Calculations on Ba7Ca2Mn3V2O20 (space group R-3m) with r²SCAN+U yield a nearest neighbours (V–O) of 1.68 Å, a nearest neighbours (Mn–O) of 1.85 Å, a nearest neighbours (Ca–O) of 2.18 Å and a nearest neighbours (Ba–O) of 2.67 Å.

Calculations on SrRh6Ge3Si (space group P-6m2) with r²SCAN yield a nearest neighbours (Rh–Si) of 2.44 Å, a nearest neighbours (Rh–Ge) of 2.51 Å and a nearest neighbours (Sr–Ge) of 3.13 Å.